Computed values

Crystal  Space group  Functional  Formation energy [eV per atom]
orthorhombic NaAlF4  Cmcm  r2SCAN  -3.61
orthorhombic La2MgO4  Cmce  r2SCAN  -3.44